Calculated properties

rev-vdW-DF2 predicts that Rh(CH2CHCH2)(CO)2* on CH2CHCH2-precovered Rh(111), 2.0 CH2CHCH2 nm⁻² (cell cross-section 1.01 nm^2) has a shortest bond from adsorbate Rh to surface Rh of 2.57 Å, a shortest C–Rh bond length between adsorbate and surface of 1.90 Å, a longest Rh–C bond in the adsorbed species of 2.19 Å, a longest intra-adsorbate C-C bond length of 1.42 Å and an adsorbate C–O bond length of 1.19 Å.
rev-vdW-DF2 gives the band of the Mo-O stretch of O bonded to Ir and Mo (one mode per cell) at the reacting site after the step MoO2Cl* → MoO2* + Cl* (earlier: MoO2Cl2 dissociates at its bond to Cl) on Ir(111) (clean) (supercell cross-section 1.0 nm²) (remark: the product may have lower forms) a mean bond length ⟨r⟩ of the stretching bonds of 1.812 Å.
r2SCAN+rVV10 gives the reaction O-Si(SiCl3)(OH)2* + H2O → O-Si(OH)3* + SiHCl3 (co-reactant's ligand exchange; following O-H* + Si2Cl6 → O-Si(SiCl3)Cl2* + HCl and then O-Si(SiCl3)Cl2* + H2O → O-Si(SiCl3)Cl(OH)* + HCl and then O-Si(SiCl3)Cl(OH)* + H2O → O-Si(SiCl3)(OH)2* + HCl; the grafted Si is bonded to one O of the surface; SiCl3 = trichlorosilyl) on (101) surface of α-cristobalite SiO2 with 4.9 Q³ silanols per nm² (slab area 1.63 nm² per cell) a calculated thin-slab Eg including surface states after reaction and desorption of any gaseous byproduct of 6.27 eV.
rev-vdW-DF2 gives the reaction Al(CH3CH(CH2)CH3)2(Me-amd)* → Al(CH3CH(CH2)CH3)2* + Me-amd* on Al/Cu-terminated θ-CuAl2(101) (Me-amd: N,N'-dimethylacetamidinate) (remark: this method missed its lab check) an activation energy from the adsorbed reactant of 0.27 eV and a transition-state energy relative to the gas-phase reactant of -1.31 eV.